Calculations on the (0 0 1) facet of tetragonal scandium molybdenum oxide Sc<sub>2</sub>MoO<sub>6</sub> [P4<sub>2</sub>/mnm] (t<sub>film</sub> = 4.6 Å) with HISS (remark: doubtful: it includes the strain energy of another functional's geometry) yield a surface energy of 1.78 J/m².

Calculations on a Cr<sub>Mn</sub> center in monoclinic Mn<sub>2</sub>GeBr<sub>6</sub> [C2/m] (1 out of 8) with MACE-MPA-0 (machine-learned potential) (remark: doubtful: it includes the strain energy of another functional's geometry) yield a substitutional energy of 0.70 eV.